Simulation summary

Calculations on a missing Be atom in Na2BeSiO4 (No. 14) with r2SCAN with HSE06 band edges yield a PL FWHM (300 K, electron capture, initial charge -1) of 0.82 eV.

With PBE0, we obtain for a Hf-for-La substitution complexed with a missing La atom in A-La2O3 (remark: the host may rearrange around v_La(0)) an E_bind ((Hf_La–v_La)⁺¹ formed from Hf_La⁺¹ + v_La⁰, isolated defects minus complex) of 0.55 eV.

With DFT-r2SCAN, we obtain for a random solid solution of WFeB (No. 140) (remark: The cell didn't keep the structure that is given, since the atoms of one kind of site moved 0.18 Å together, so its values are those of a distorted form) a V/N of 10.9 Å3/atom.

Calculations on the (101) tetragonal spinel CuMn2O4 surface (outermost layer a half-occupied layer of Mn, subsurface Cu) with DFT-r2SCAN yield a specific surface energy of 0.86 J/m².

Calculations on Ba(BF4)(PF6) (No. 189) with DFT-r2SCAN yield a V/N of 14.8 Å3/atom.

With DFT-r2SCAN, we obtain for the (010) surface of K(H2SO4)(HSO4) (P21/c) (ending in 2 O over half a plane of K and S, from the bulk band edges) a valence band maximum below the vacuum level of 7.57 eV.

With r2SCAN with HSE06 band edges, we obtain for a Mg-for-Sb substitution in Sb2O3 (No. 56) (at the chemical potential limit most favorable to the defect) (remark: further charges may be stable) an E_form at the VBM (q = 0) of 2.43 eV and an E_form at the VBM (q = -1) of 2.82 eV.

With DFT-HSE06, we obtain for a Ta-for-Mo substitution in BaMo4O8(PO4)2 (No. 121) a (+1/0) thermodynamic transition level above the valence band edge of 0.72 eV, a (+1/0) thermodynamic transition level below the conduction band edge of 2.49 eV, a (0/-1) thermodynamic transition level above the valence band edge of 2.63 eV and a (0/-1) thermodynamic transition level below the conduction band edge of 0.58 eV.

With r2SCAN with HSE06 band edges, we obtain for a N-for-O substitution in Ca2Ge7O16 (No. 117) (8i, frac. coords. 0.07 0.86 0.34, growth conditions minimizing the defect's E_form) a defect formation energy with EF halfway between the VBM and CBM of 2.79 eV.

With r2SCAN+rVV10 with HSE06 band edges, we obtain for an O-for-Sb substitution in ordered In0.2Al0.8Sb (No. 44) (2b site (0, 0.5, 0.22), under growth conditions most favorable to the defect) an E_form at the VBM (q = +1) of 2.66 eV, an E_form at the VBM (q = -1) of 3.09 eV and an E_form at the VBM (q = -3) of 6.40 eV.

With DFT-r2SCAN, we obtain for the (103) surface of SrPtAuAl5 (Imm2) (ending in Au over 2 Al) an electron work function of 4.03 eV.

With DFT-HSE06, we obtain for the (100) surface of CaLaFe2O6 (Pmn21) (ending in 2 O over 2 Fe, from the bulk band edges) a conduction band minimum below the vacuum level of 5.12 eV.

Calculations on the (100) MgAl7 surface (No. 225) (outermost layer MgAl3, subsurface 4 Al) with DFT-r2SCAN yield an electron work function of 4.10 eV.

Calculations on the (11-21) YbZn2As2 surface (No. 164) (outermost layer Zn, subsurface As) with DFT-r2SCAN yield a specific surface energy of 0.99 J/m².

Calculations on a F-for-O substitution complexed with a N-on-O antisite in Si2N2O (No. 36) with DFT-r2SCAN yield an E_bind ((F_O–N_O)⁺¹ formed from F_O⁺¹ + N_O⁰, isolated defects minus complex) of 0.02 eV and an E_bind ((F_O–N_O)⁰ formed from F_O⁺¹ + N_O⁻¹, isolated defects minus complex) of 0.68 eV.

With DFT-r2SCAN, we obtain for the (310) surface of Mg2FeIr5B2 (P4/mbm) (ending in Fe (out of Fe2Ir2B2) over Mg and, on the other side, ending in FeIr2B2 (out of Fe2Ir2B2) over Mg) an average surface energy of 2.37 J/m² and an isotropic part of the mean tensile surface stress of 1.6 N/m.